Simulation summary

## CaAg6Al4 (P-6m2)
r2SCAN results
Fermi-level DOS projected onto Ca 3d orbitals (per eV per Ca atom): 0.55
Fermi-level DOS projected onto Ag 4d orbitals (per eV per Ag atom): 0.066
Fermi-level DOS projected onto Al 3p orbitals (per eV per Al atom): 0.50

## Ti-Rh-Cu-Zn compound TiRhCuZn (F4̄3m, no. 216)
r2SCAN results
Fermi-level DOS projected onto Ti 3d orbitals (per eV per Ti atom): 1.46
Fermi-level DOS projected onto Rh 4d orbitals (per eV per Rh atom): 0.69
Fermi-level DOS projected onto Cu 3d orbitals (per eV per Cu atom): 0.23
Fermi-level DOS projected onto Zn 3d orbitals (per eV per Zn atom): 0.013

## ordered RhSn₀.₅Si₀.₅ (P2₁/c, no. 14)
r2SCAN results
Fermi-level DOS projected onto Rh 4d orbitals (per eV per Rh atom): 0.39
Fermi-level DOS projected onto Sn 5s orbitals (per eV per Sn atom): 0.048
Fermi-level DOS projected onto Sn 5p orbitals (per eV per Sn atom): 0.33
Fermi-level DOS projected onto Si 3p orbitals (per eV per Si atom): 0.28

## Ti-Fe-Ga compound TiFe₆Ga₆ (Immm, no. 71)
r2SCAN results
Fermi-level DOS projected onto Ti 3d orbitals (per eV per Ti atom): 0.91
Fermi-level DOS projected onto Fe 3d orbitals (per eV per Fe atom): 0.50
Fermi-level DOS projected onto Ga 4s orbitals (per eV per Ga atom): 0.031
Fermi-level DOS projected onto Ga 4p orbitals (per eV per Ga atom): 0.20

## Ta2Nb3Fe (Cmmm)
r2SCAN results
Fermi-level DOS projected onto Ta 5d orbitals (per eV per Ta atom): 0.68
Fermi-level DOS projected onto Nb 4d orbitals (per eV per Nb atom): 0.78
Fermi-level DOS projected onto Fe 3d orbitals (per eV per Fe atom): 0.67

## C15 PuNi₂
r2SCAN results
Fermi-level DOS projected onto Pu 6d orbitals (per eV per Pu atom): 0.20
Fermi-level DOS projected onto Pu 5f orbitals (per eV per Pu atom): 0.56
Fermi-level DOS projected onto Ni 3d orbitals (per eV per Ni atom): 0.32

## TiNi15Si4 (P4/mmm)
r2SCAN results
Fermi-level DOS projected onto Ti 3d orbitals (per eV per Ti atom): 0.13
Fermi-level DOS projected onto Ni 3d orbitals (per eV per Ni atom): 0.58
Fermi-level DOS projected onto Si 3p orbitals (per eV per Si atom): 0.10

## rubidium yttrium gold telluride RbYAuTe₃ (Cmcm, no. 63)
r2SCAN+rVV10 results
Fermi-level DOS projected onto Y 4d orbitals (per eV per Y atom): 0.15
Fermi-level DOS projected onto Au 5d orbitals (per eV per Au atom): 0.36
Fermi-level DOS projected onto Te 5s orbitals (per eV per Te atom): 0.004
Fermi-level DOS projected onto Te 5p orbitals (per eV per Te atom): 0.73

## zirconium nickel silicide Zr₂Ni₆Si (C2/m, no. 12)
r2SCAN results
Fermi-level DOS projected onto Zr 4d orbitals (per eV per Zr atom): 0.78
Fermi-level DOS projected onto Ni 3d orbitals (per eV per Ni atom): 0.56
Fermi-level DOS projected onto Si 3p orbitals (per eV per Si atom): 0.28

## Sc-Fe-Ga compound Sc₄Fe₂Ga₅ (P2/m, no. 10)
r2SCAN results
Fermi-level DOS projected onto Sc 3d orbitals (per eV per Sc atom): 0.71
Fermi-level DOS projected onto Fe 3d orbitals (per eV per Fe atom): 0.80
Fermi-level DOS projected onto Ga 4s orbitals (per eV per Ga atom): 0.030
Fermi-level DOS projected onto Ga 4p orbitals (per eV per Ga atom): 0.40

## Sc2PtAl8 (P4/mmm)
r2SCAN results
Fermi-level DOS projected onto Sc 3d orbitals (per eV per Sc atom): 0.55
Fermi-level DOS projected onto Pt 5d orbitals (per eV per Pt atom): 0.13
Fermi-level DOS projected onto Al 3p orbitals (per eV per Al atom): 0.19

## Ta-Mn-Co-Ru compound TaMnCoRu (F4̄3m, no. 216)
r2SCAN results
Fermi-level DOS projected onto Ta 5d orbitals (per eV per Ta atom): 0.29
Fermi-level DOS projected onto Mn 3d orbitals (per eV per Mn atom): 0.14
Fermi-level DOS projected onto Co 3d orbitals (per eV per Co atom): 0.14
Fermi-level DOS projected onto Ru 4d orbitals (per eV per Ru atom): 0.13

## TiCoPtGa (F-43m)
r2SCAN results
Fermi-level DOS projected onto Ti 3d orbitals (per eV per Ti atom): 0.39
Fermi-level DOS projected onto Co 3d orbitals (per eV per Co atom): 0.089
Fermi-level DOS projected onto Pt 5d orbitals (per eV per Pt atom): 0.089
Fermi-level DOS projected onto Ga 4s orbitals (per eV per Ga atom): 0.004
Fermi-level DOS projected onto Ga 4p orbitals (per eV per Ga atom): 0.078

## AgAuBi (P4/nmm)
r2SCAN results
Fermi-level DOS projected onto Ag 4d orbitals (per eV per Ag atom): 0.056
Fermi-level DOS projected onto Au 5d orbitals (per eV per Au atom): 0.097
Fermi-level DOS projected onto Bi 6s orbitals (per eV per Bi atom): 0.022
Fermi-level DOS projected onto Bi 6p orbitals (per eV per Bi atom): 0.68

## Ta-Ir-Ga compound TaIrGa (P6̄2m, no. 189)
r2SCAN results
Fermi-level DOS projected onto Ta 5d orbitals (per eV per Ta atom): 0.48
Fermi-level DOS projected onto Ir 5d orbitals (per eV per Ir atom): 0.31
Fermi-level DOS projected onto Ga 4s orbitals (per eV per Ga atom): 0.007
Fermi-level DOS projected onto Ga 4p orbitals (per eV per Ga atom): 0.18

## calcium nickel gallium phosphide Ca₂Ni₄GaP₃ (P4̄m2, no. 115)
r2SCAN results
Fermi-level DOS projected onto Ca 3d orbitals (per eV per Ca atom): 0.34
Fermi-level DOS projected onto Ni 3d orbitals (per eV per Ni atom): 0.70
Fermi-level DOS projected onto Ga 4s orbitals (per eV per Ga atom): 0.056
Fermi-level DOS projected onto Ga 4p orbitals (per eV per Ga atom): 0.36
Fermi-level DOS projected onto P 3p orbitals (per eV per P atom): 0.43